ClSV (Pmmn, #59)
functional: HSE06+D3
net spin moment: 0.7 Bohr magnetons per atom

Bi2CaZn (P4/nmm, #129)
functional: r²SCAN
net spin moment: 0.0 Bohr magnetons per atom